Calculated properties

DD-RSH-CAM with spin-orbit coupling run on PbGe2S3 [P2_1/c, #14] finished: offset of the lowest direct gap above the band gap calculated with DD-RSH-CAM = 0.21 eV